DFT results

DFT (PBEsol) run on NiO [R-3m], -1.5% uniaxial strain along [11-20] finished: mean lateral strain ε_lat = 0.565 %
r2SCAN meta-GGA run on CsRbKSb [F-43m] (remark: without LO-TO splitting) finished: maximum zone-center phonon frequency (no LO-TO splitting) = 98 1/cm
DFT-LDA run on Sc2MnIr2Sn [P-3m1] finished: magnetic moment per atom = 0.57 μB/atom
CHGNet 0.3.0 (machine-learned potential) run on VCo [P2_1/m] (remark: without LO-TO splitting) finished: maximum zone-center phonon frequency (no LO-TO splitting) = 229 1/cm